First-principles data

Q³ α-cristobalite SiO2(101) surface (4.9 SiOH nm⁻²), band of the umbrella of CH3 bonded to C (one mode per cell) at the reacting site after the step O-H* + Si(nPr)(OMe)3 → O-Si(nPr)(OMe)2* + MeOH, cell covering 1.6 square nanometres by DFT-PBEsol (remark: not checked against measurements; the product may have lower forms) -> per-cell infrared absorption intensity for light polarized normal to the surface 1.3 km/mol